Computed values

Ba2SrGe2 [C2/c, #15] was studied in r²SCAN, where its L* equals 71, its CIE a* equals 0.00, its b* value equals -8 and its chroma C* equals 8.
Within r²SCAN, Hf4Zn3Ga [Pmm2] is found to have a L* of 71, a CIE a* of 3, a b* value of 6 and a chroma C* of 7.
Within r²SCAN, Ba2Pt2Ga [C2/c, #15] is found to have a L* of 78, a CIE a* of -1, a b* value of 11 and a chroma C* of 11.
Pd6CuAg2 [Fmmm, #69] was studied in r²SCAN, where its L* equals 84, its CIE a* equals 0.00, its b* value equals 6 and its chroma C* equals 6.
YPd4In6 [I-42m, #121] was studied in r²SCAN, where its L* equals 81, its CIE a* equals -2, its b* value equals 0.00 and its chroma C* equals 2.
ordered Ta0.8Nb0.2Ru [P4/mmm, #123] was studied in r²SCAN, where its L* equals 77, its CIE a* equals 0.00, its b* value equals -3 and its chroma C* equals 3.
Within r²SCAN, Sc2Fe5C4 [Fmmm] is found to have a L* of 76, a CIE a* of 1, a b* value of 2 and a chroma C* of 2.
Within r2SCAN+rVV10, La6AsSe5 [C2/m, #12] is found to have a L* of 46, a CIE a* of -3, a b* value of -3 and a chroma C* of 4.
Within r²SCAN, La2ZnGa10 [I4/mmm, #139] is found to have a L* of 84, a CIE a* of 0.00, a b* value of 0.00 and a chroma C* of 1.
Ca3Ag2Zn [Cmmm, #65] was studied in r²SCAN, where its L* equals 77, its CIE a* equals 3, its b* value equals 4 and its chroma C* equals 5.
Within r²SCAN, Sc3PSe2 [Immm, #71] is found to have a L* of 51, a CIE a* of 3, a b* value of -10 and a chroma C* of 10.
Within r²SCAN, Pr6Mg23C [Fm-3m, #225] is found to have a L* of 84, a CIE a* of 3, a b* value of -6 and a chroma C* of 6.
Within r²SCAN, YIrAl4Si2 [P4/mmm, #123] is found to have a L* of 79, a CIE a* of -1, a b* value of 5 and a chroma C* of 5.
Within r²SCAN, La2AuC2 [C2/c, #15] is found to have a L* of 72, a CIE a* of 0.00, a b* value of 33 and a chroma C* of 33.
ZrTaPt4 [C2/m, #12] was studied in r²SCAN, where its L* equals 73, its CIE a* equals 0.00, its b* value equals -4 and its chroma C* equals 4.
LiSc2MgHg4 [R-3m, #166] was studied in r²SCAN, where its L* equals 73, its CIE a* equals 6, its b* value equals -9 and its chroma C* equals 11.
Within r²SCAN, CePu4Co3 [P4/mbm] is found to have a L* of 82, a CIE a* of 1, a b* value of 0.00 and a chroma C* of 1.
Within r2SCAN+U+rVV10, InVF2 [R-3m, #166] is found to have a L* of 85, a CIE a* of 0.00, a b* value of 0.00 and a chroma C* of 0.00.
Within r²SCAN, MoNiGe [Pnma, #62] is found to have a L* of 78, a CIE a* of -1, a b* value of 4 and a chroma C* of 4.
Y2AgSb4 [P-4m2, #115] was studied in r2SCAN+rVV10, where its L* equals 71, its CIE a* equals 4, its b* value equals -2 and its chroma C* equals 4.
Within r²SCAN, Pt3Cu2Au [Fddd, #70] is found to have a L* of 85, a CIE a* of 1, a b* value of 4 and a chroma C* of 4.
Hf6TaSn [Pm-3] was studied in r²SCAN, where its L* equals 79, its CIE a* equals 6, its b* value equals 3 and its chroma C* equals 7.
Sr2Zn4In3Sn [P-4m2] was studied in r²SCAN, where its L* equals 80, its CIE a* equals 2, its b* value equals 0.00 and its chroma C* equals 2.
NbCo2Zn [Fm-3m, #225] was studied in r²SCAN, where its L* equals 79, its CIE a* equals 0.00, its b* value equals -2 and its chroma C* equals 2.
Within r²SCAN, Pd5AuSn4 [Immm, #71] is found to have a L* of 82, a CIE a* of 0.00, a b* value of 8 and a chroma C* of 8.
Within r²SCAN, CaNiAlSi2 [I-4m2, #119] is found to have a L* of 73, a CIE a* of 0.00, a b* value of 1 and a chroma C* of 1.
Within r²SCAN, ordered CuSn0.5Si0.5As2 [I-4, #82] is found to have a L* of 59, a CIE a* of 6, a b* value of -6 and a chroma C* of 8.
Within r²SCAN, Y3Al3Si2 [Cmcm, #63] is found to have a L* of 77, a CIE a* of 1, a b* value of 1 and a chroma C* of 2.
ordered RuGa0.75Al0.25 [Pmmm, #47] was studied in r²SCAN, where its L* equals 61, its CIE a* equals 8, its b* value equals -17 and its chroma C* equals 19.
Within r2SCAN+rVV10, Ba3Bi2F [Cmcm] is found to have a L* of 64, a CIE a* of -4, a b* value of 0.00 and a chroma C* of 4.
Within r²SCAN, KRh2SbAs [I4mm, #107] is found to have a L* of 73, a CIE a* of -8, a b* value of 2 and a chroma C* of 9.
Within r²SCAN, Pt5Sn2 [P4/mmm, #123] is found to have a L* of 83, a CIE a* of 3, a b* value of -1 and a chroma C* of 3.